We ran r²SCAN on Ag1 Cu1 Ge1 Se3 [Cc, no. 9] and found that its C44 is 16.3 GPa, its C55 is 19.4 GPa, its C66 is 21.8 GPa, its C15 is 6.7 GPa, its C25 is -10.3 GPa and its C35 is -0.7 GPa.